Simulation summary

* the reaction C2H5* → CH3* + CH2* on Si-terminated Mo5Si3(110): harmonic transition-state theory on RPBE//rev-vdW-DF2 log10(k_f/s⁻¹) at 200 °C -13.0, log10(k_f/s⁻¹) at 300 °C -8.6, log10(k_f/s⁻¹) at 400 °C -5.4, log10 of the reverse rate constant in s⁻¹ at 300 °C, per site at unit coverages -7.2
* I transfer from adsorbed SiI2N(C(CH3)(NCH(CH3)2))(CH(CH3)2) to the Ni/Si-terminated NiSi(111) surface (forming SiIN(C(CH3)(NCH(CH3)2))(CH(CH3)2)* and I*): harmonic transition-state theory on RPBE//rev-vdW-DF2 (remark: the saddle has no imaginary mode on a rigid slab; close to its periodic image, so may depend on the cell's size) log10(k_f/s⁻¹) at 200 °C 11.5, log10(k_f/s⁻¹) at 300 °C 11.7, log10(k_f/s⁻¹) at 400 °C 11.8
* the reaction CH2CHC(O)CHCCHC* → CH2CHCO* + CHCCHC* on Rh(111): harmonic transition-state theory on rev-vdW-DF2 (remark: this method missed its lab check on barriers) log10(k_f/s⁻¹) at 200 °C 2.9, log10(k_f/s⁻¹) at 300 °C 4.7, log10(k_f/s⁻¹) at 400 °C 6.0, log10 of the reverse rate constant in s⁻¹ at 300 °C, per site at unit coverages 5.4
* Al-terminated Al3Ti(110): AlH2(N(CH3)2)* -> AlH(N(CH3)2)* + H*: harmonic transition-state theory on RPBE//rev-vdW-DF2 log10(k_f/s⁻¹) at 200 °C 9.5, log10(k_f/s⁻¹) at 300 °C 10.2, log10(k_f/s⁻¹) at 400 °C 10.7, log10 of the reverse rate constant in s⁻¹ at 300 °C, per site at unit coverages 10.8, log10 of the reactive sticking probability at 300 °C 0.0
* elementary step CH3CHCH2* → CH3CHCH* + H* on the Ru/Si-terminated (110) surface of RuSi in the CsCl structure type: harmonic transition-state theory on optB88-vdW//rev-vdW-DF2 (remark: the same calculation in rev-vdW-DF2 missed its lab check on barriers) log10(k_f/s⁻¹) at 200 °C 4.4, log10(k_f/s⁻¹) at 300 °C 5.9, log10(k_f/s⁻¹) at 400 °C 7.0, log10 of the reverse rate constant in s⁻¹ at 300 °C, per site at unit coverages 7.7, log10 of the reactive sticking probability at 300 °C -4.1
* SiF2* → SiF* + F* on Co/Si-terminated CoSi(100): harmonic transition-state theory on rev-vdW-DF2 (remark: this method missed its lab check on barriers) log10(k_f/s⁻¹) at 200 °C 4.4, log10(k_f/s⁻¹) at 300 °C 5.8, log10(k_f/s⁻¹) at 400 °C 6.7, log10 of the reverse rate constant in s⁻¹ at 300 °C, per site at unit coverages 11.0, log10 of the reactive sticking probability at 300 °C 0.0
* the reaction SiHI2* → SiHI* + I* on Si-terminated PtSi(011) (axes b < a < c): harmonic transition-state theory on optB88-vdW//rev-vdW-DF2 (remark: the same calculation in rev-vdW-DF2 missed its lab check on barriers; the saddle has no imaginary mode on a rigid slab) log10(k_f/s⁻¹) at 200 °C 10.4, log10(k_f/s⁻¹) at 300 °C 10.8, log10(k_f/s⁻¹) at 400 °C 11.0, log10 of the reverse rate constant in s⁻¹ at 300 °C, per site at unit coverages 7.3
* CH3CO* → CH3* + CO* on Mo(111): harmonic transition-state theory on RPBE//rev-vdW-DF2 log10(k_f/s⁻¹) at 200 °C 6.8, log10(k_f/s⁻¹) at 300 °C 8.0, log10(k_f/s⁻¹) at 400 °C 8.8, log10 of the reverse rate constant in s⁻¹ at 300 °C, per site at unit coverages 4.3